DFT results

Compound	Symmetry	Method	Result
I12 Ni1 Sc7	No. 148	r2SCAN+rVV10	average Bader volume per Ni atom 29.9 Å3; average Bader volume per Sc atom 12.4 Å3; average Bader volume per I atom 43.6 Å3
PtAg2Au5	Pbam	r2SCAN	average Bader volume per Pt atom 18.0 Å3; average Bader volume per Ag atom 14.8 Å3; average Bader volume per Au atom 17.8 Å3
N2 S3 Y4	No. 12	r2SCAN	average Bader volume per Y atom 14.6 Å3; average Bader volume per N atom 19.4 Å3; average Bader volume per S atom 31.3 Å3
Ba4 C1 N4	No. 62	r2SCAN	average Bader volume per Ba atom 27.6 Å3; average Bader volume per C atom 6.6 Å3; average Bader volume per N atom 20.2 Å3
Ge1 Si1	No. 187	r2SCAN	average Bader volume per Ge atom 23.2 Å3; average Bader volume per Si atom 19.5 Å3
Ag5 Cu1	No. 12	r2SCAN	average Bader volume per Cu atom 13.5 Å3; average Bader volume per Ag atom 17.0 Å3
Cd1 Mg1 Te2	No. 156	r2SCAN+rVV10	average Bader volume per Mg atom 7.7 Å3; average Bader volume per Cd atom 24.2 Å3; average Bader volume per Te atom 52.0 Å3
MnAuAl2	P4/mmm	r2SCAN	average Bader volume per Mn atom 15.8 Å3; average Bader volume per Au atom 23.0 Å3; average Bader volume per Al atom 10.4 Å3
Na3AgIn2	Fd-3m	r2SCAN	average Bader volume per Na atom 13.1 Å3; average Bader volume per Ag atom 27.7 Å3; average Bader volume per In atom 46.1 Å3
Sr5Pd3	I4/mcm	r2SCAN	average Bader volume per Sr atom 24.0 Å3; average Bader volume per Pd atom 42.8 Å3
Ba1 Ga1 Ir1	No. 194	r2SCAN	average Bader volume per Ba atom 26.9 Å3; average Bader volume per Ir atom 31.5 Å3; average Bader volume per Ga atom 19.2 Å3
Ag1 Cl8 Rb4 Tl3	No. 166	r2SCAN+rVV10	average Bader volume per Rb atom 28.2 Å3; average Bader volume per Tl atom 32.1 Å3; average Bader volume per Ag atom 22.7 Å3; average Bader volume per Cl atom 34.4 Å3